Simulation summary

ωB97X-D3(BJ) gives the gas-phase ligand exchange CoCl2 + Zn(C2H5)2 → Co(C2H5)Cl + Zn(C2H5)Cl a reacting Co-Cl bond length in reactant 1 of 2.09 Å, a Co–Cl Mayer bond order in the first reactant (reacting bond) of 1.13, an atomic charge of Co in the first reactant from Hirshfeld population analysis of 0.44 e, an internuclear distance of the reacting Zn–C bond in the second reactant of 1.96 Å, a Mayer bond order of the reacting Zn-C bond in the second reactant of 0.97 and a Hirshfeld atomic charge q(Zn) in the second reactant of 0.48 e.

r2SCAN+rVV10 gives NH2 adsorbed on bare Ru(10-10) (coverage 1.09 per nm², intact) (remark: this method missed its lab check) an electronic adsorption energy ΔE_ads, exothermic negative of -3.63 eV.

G0W0 from r2SCAN + r2SCAN relaxation energies predicts that Br_O in ferroelectric lithium tantalate (space group R3c, no. 161) (remark: an unsure finite-size correction; the host's gap is unsure; not converged with the cell's size; not checked against measurements) has a (5+/3+) thermodynamic transition level above the valence band edge of 1.09 eV.

RPBE//rev-vdW-DF2 predicts that the reaction HCl* → Cl* + H* on Si-terminated tetragonal WSi2(112) precovered with 7.2 N per nm² (1.24 nm² cell) (remark: not checked against measurements; the surface itself rearranges; an adsorbed state may be short-lived) has a reaction energy with each species adsorbed separately of -1.74 eV.

HSE06-D3(BJ)//r2SCAN+rVV10 gives the etch step (*O)2SiF2 + Cl2(g) → (*O)SiClF2 + *OCl (Cl2 breaking the Si-O back bond; once the site has reacted with 1 HF) on OH-terminated amorphous SiO2 (4.1 OH nm⁻²) (attack on the 1.60 Å bond of the Si with pre-reaction bonds to F (1.57, 1.58 Å) and O (1.60, 1.61 Å), in a cell of 1.45 nm²) (remark: r2SCAN+rVV10 missed its lab check on barriers; a higher saddle may lie on the way; a lower path may exist; a spin crossing wasn't calculated; one patch of a glass that a learned potential made; one site of one small amorphous model; the surface is metastable, as it has a lower form) a ΔE‡ relative to the adsorbed reactants of 3.38 eV, a transition state energy ETS referenced to the free reactants of 2.91 eV, an Ea,rev of 1.77 eV and an effective activation energy Ea,eff (greatest rise from any state to any later state) of 3.38 eV.

harmonic transition-state theory on optB88-vdW//rev-vdW-DF2 gives the reaction Ru(acac)2(CO)2* → Ru(acac)(CO)2* + acac* on Al-terminated RuAl(100) precovered with 4.3 C2H5 per nm² (1.61 nm² cell, acac: acetylacetonate) (remark: the same calculation in rev-vdW-DF2 missed its lab check on clean surfaces' barriers; only an estimate, as no saddle converged; may be too fast, as any rise to the separated fragments isn't counted) a lg(k_fwd/s⁻¹) at 200 °C of 9.3, a lg(k_fwd/s⁻¹) at 300 °C of 10.4 and a lg(k_fwd/s⁻¹) at 400 °C of 11.2.

rev-vdW-DF2 gives the reaction Mo((CH3)3CN)2(N(CH3)2)2* → Mo(CH3C(CH2)(CH3)N)((CH3)3CN)(N(CH3)2)2* + H* on Mo(110) precovered with 5.7 CH3 per nm² (1.75 nm² cell) (remark: getting through the layer probably has a higher barrier) a r(C···H) of the scissile bond in the transition structure of 1.56 Å, a magnitude of the imaginary frequency at the transition state in the rigid-slab approximation of 1121 cm-1, a net Bader charge of the adsorbate at the transition state of -1.66 e and a ΔZPE‡ (forward) of -0.05 eV.

DFT-r2SCAN gives an O atom (bonded to 1 In, 1 Ga and 1 Zn; to 1 In, 1 Ga and 2 Zn without the defect; 2.50 Å from the defect) at an O vacancy (charge +2; the missing O was bonded to 1 Ga and 2 Zn; nearest metals Zn at 2.3 Å, Zn at 2.4 Å, Ga at 2.5 Å, Zn at 2.9 Å and Ga at 3.0 Å) in non-crystalline In–Ga–Zn oxide with [In]:[Ga]:[Zn] = 1:3:6 (remark: such values missed their lab check; a learned potential made the glass) a NQCC C_Q for ¹⁷O of 4.38 MHz and a η (EFG) of 0.39.

DFT-PBEsol predicts that Co (cobalt) (space group P63/mmc, no. 194) (pure shear stress on the (11-20) plane in the [0001] direction) has a μ_tot per 2-atom cell (shear strain γ = 0%) of 3.14 μB, a μ_tot per 2-atom cell (shear strain γ = 1.4%) of 3.14 μB, a μ_tot per 2-atom cell (shear strain γ = 3.5%) of 3.14 μB, a μ_tot per 2-atom cell (shear strain γ = 7%) of 3.15 μB and a μ_tot per 2-atom cell (shear strain γ = 10.5%) of 3.16 μB.

r2SCAN+rVV10 on rev-vdW-DF2 geometries gives an ordered monolayer of the phosphonic acid C6H7O3P (R-PO(OH)2 → RPO3H* + H*, R = phenyl, H* on a surface anion) on bare tetragonal SrTiO3(001), SrO-ended (packing density 3.3 molecules/nm², 1 per supercell) (remark: this kind of calculation missed its lab check; such changes were mostly too negative; protons moved, so the layer isn't quite the equation's product) a WF shift vs. uncoated substrate (flat-band vacuum-level step) of 2.63 eV.

DFT-HSE06 predicts that Al on Hf's site next to Ti on Hf's site in HfZrO4 (space group Pc) (polar orthorhombic phase, Hf and Zr in alternate (001) planes, charge -2, spin 1/2, about C1 symmetry, nucleus: Ti with 6 O at 1.98 to 2.19 Å, part of the defect and with the most spin) (remark: not checked against measurements) has a ⁴⁷Ti QCC of 45.0 MHz and a quadrupole asymmetry parameter of 0.32.

r2SCAN+rVV10 gives the band of the antisymmetric Mo-F stretch of F bonded to Mo (the lower in wavenumber of 2 such; one mode per cell) at the reacting site after the step MoF6 → MoF5* + F* on bare (111)-oriented Ir (supercell cross-section 1.0 nm²) (remark: not checked against measurements; the product may have lower forms) a per-cell infrared absorption intensity for light polarized normal to the surface of 0.0 km/mol.

rev-vdW-DF2 predicts that the band of the Al-O stretch of OH bonded to two Al and Hf (one mode per cell) at the reacting site after the step O-H* + HfI4 → O-HfI3* + HI on hydroxyl-terminated α-Al2O3(0001) (15.3 μ-OH/nm²) (supercell cross-section 1.4 nm²) (remark: the product may have lower forms) has an avg. bond length (stretching bonds) of 1.869 Å.

DFT-r2SCAN predicts that Te_O in ZnO (zinc oxide) (μ_tot(q = +2) = 0 μB, μ_tot(q = +1) = 1 μB) (remark: one vibration describes it poorly; one charge would lose its carrier to a band; such values missed their lab check) has an effective phonon frequency ħΩ for charge state +2 in the +2/+1 configuration coordinate diagram of 30 meV and an effective phonon frequency ħΩ for charge state +1 in the +2/+1 configuration coordinate diagram of 27 meV.

harmonic transition-state theory on rev-vdW-DF2 gives the reaction H2* → 2 H* on Al-terminated γ-TiAl(110) precovered with 13.9 N per nm² (cell cross-section 1.37 nm^2) (remark: this method missed its lab check on clean surfaces' barriers; the surface itself rearranges; the layer rearranges into a lower form than its reference; an adsorbed state may be short-lived; the layer has a lower arrangement that the search missed; counts from the reactant's rearranged layer; the top may be too high, as its layer is in a higher form than the reactant's; may include a further rebuilding of the surface; a lower path may have been missed) a lg(k_fwd/s⁻¹) at 200 °C of 7.6, a lg(k_fwd/s⁻¹) at 300 °C of 8.5 and a lg(k_fwd/s⁻¹) at 400 °C of 9.0.

r2SCAN+rVV10 with PBEsol's Born charges and ε∞ gives perovskite SrZrO3 with 2 Hf for Zr in 8 formula units (one quasi-random cell, stress-free, space group P21/m, pseudocubic axes a ≤ b ≤ c, single domain at 0 K and fixed strain) (remark: not checked against measurements) a differential permittivity along a averaged over fields from −1 to +1 MV/cm of 33.7, a change in a-axis polarization from 0 to 1 MV/cm of 2.90 μC/cm2 and an energy storage density at 1 MV/cm along the a axis of 1.44 J/cm³.

DFT-r2SCAN gives the H_i–Mg_In complex in InP (indium phosphide) (charge 0, C3v symmetry, local vibrational mode: the 3rd highest of 8, 2-fold degenerate) (remark: the cell may be too small) a wave number within the harmonic approximation of 387 cm-1, a harmonic wavenumber for a supercell of 64 lattice sites with single-k-point sampling of 381 cm-1 and a vibrational frequency in the harmonic approximation with magnesium-26 rather than magnesium-24 in the defect center of 385 cm-1.

rev-vdW-DF2 predicts that an adlayer of acac on Al/Cu-terminated η2-CuAl(001) (axes b < c < a) (1.23 nm² cell, acac: acetylacetonate) (remark: not checked against measurements) has a mean formation energy per adsorbate at 0.8 per nm², referenced to CH4(g), H2O(g) and H2(g) of 2.93 eV, a mean formation energy per adsorbate at 1.6 per nm², referenced to CH4(g), H2O(g) and H2(g) of 2.94 eV, a mean formation energy per adsorbate at 2.4 per nm², referenced to CH4(g), H2O(g) and H2(g) of 2.94 eV, a mean formation energy per adsorbate at 3.2 per nm², referenced to CH4(g), H2O(g) and H2(g) of 3.11 eV and a mean formation energy per adsorbate at 4.1 per nm², referenced to CH4(g), H2O(g) and H2(g) of 3.50 eV.

LAK on r2SCAN geometries predicts that an O atom (bonded to 1 In and 2 Ga; to 2 In and 2 Ga without the defect; 2.48 Å from the defect) at interstitial H (charge -1; as a hydroxyl; nearest metals In at 2.5 Å, In at 2.5 Å, In at 2.6 Å, In at 2.8 Å and Ga at 3.0 Å) in amorphous oxide of In and Ga in the atomic ratio 1:1 (remark: such values missed their lab check; a learned potential made the glass; metals trap two of the electrons, and in HSE06 such forms are almost never as stable as charge +1; includes a lasting rearrangement of the glass) has a NQCC C_Q for ¹⁷O of 4.05 MHz.

HSE06-D3(BJ)//r2SCAN+rVV10 gives the reaction AlMe2* → AlMe* + Me* (further dissociation; following AlMe3 → AlMe2* + Me*; the grafted Al is bonded to two O of the surface) on bare monoclinic HfO2(-111) (1.31 nm² cell) (remark: not checked against measurements) an Ea of 0.91 eV and an Ea,rev of 0.02 eV.

harmonic transition-state theory on rev-vdW-DF2 predicts that the reaction O2* → 2 O* on Si-terminated HfSi(210) (axes b < c < a) (remark: this method missed its lab check on barriers; it probably has a faster way to split; the saddle is mainly another motion than the bond's breaking) has a lg(k_fwd/s⁻¹) at 200 °C of 11.9, a lg(k_fwd/s⁻¹) at 300 °C of 12.0, a lg(k_fwd/s⁻¹) at 400 °C of 12.1, a log10 kb (s⁻¹ per site, unit coverages) at 300 °C of -35.5 and a log10 of the reactive sticking probability at 300 °C of 0.0.

RPBE gives a regular Si-Ge bond near the interface of SiO2 on Ge(001) (0.2 Å into the amorphous SiO2 from interface 2, total charge 0, reaction: Si-Ge + HF → Si-F + H-Ge) (remark: one path at one site in one model; an end point may not be fully relaxed; the path dips below its start; not checked against measurements) a forward energy barrier of 1.34 eV and a total-energy change from initial to final state of -0.14 eV.

HSE06 on r2SCAN geometries predicts that an In atom (bonded to 6 O at 2.04 to 2.33 Å) in non-crystalline In–Ga–Zn oxide with [In]:[Ga]:[Zn] = 2:1:2 (non-defective cell, melt-quench realization 5) (remark: such values missed their lab check, which had only other elements; a learned potential made the glass) has a ¹¹⁵In C_Q of 180 MHz.

PBE0-D3(BJ)/SMD//B3LYP-D4 predicts that the aqueous cleavage of the Si-Si bond of SiH3-SiH3 (a cluster model of silicon) by F⁻ (6 further explicit waters, etchant at 1 mol/L, an alternative to the lowest path found, direct path with no adduct) (remark: this method missed its lab check; rough, as a constrained structure stands in for a saddle) has a ΔG‡(25 °C, largest rise from reactants or any earlier minimum) of 104.2 kJ/mol.